DFT results

LaCo2PbSi (I4mm) by hybrid DFT (HSE06) (remark: without LO-TO splitting) => highest optical phonon frequency at Γ 394 cm^-1
SrMg4Ge3 (P4/mmm) by DFT (r2SCAN) (remark: without LO-TO splitting) => highest optical phonon frequency at Γ 305 cm^-1